Computed values

| Compound | Space group | Method | Result |
|---|---|---|---|
| NiBiBa2O6 | Fm-3m, No. 225 | r2SCAN+U | formation energy -1.91 eV/atom |
| Li2BaGeS4 | I-42m | r2SCAN | volume 22.6 Å³/atom |
| AuLi2F5 | C2/m, No. 12 | r2SCAN | magnetic moment 0.00 μB/atom |
| Mg2SiS4 | I-42m | HSE06 | calculated least direct gap 5.05 eV |